HSE run on YZn₂Ga, (101̄0) surface slab, about 7 Å thick (on the ordered crystal's own axes), with Gd for the outermost Y finished: computed bandgap energy = 0.00 eV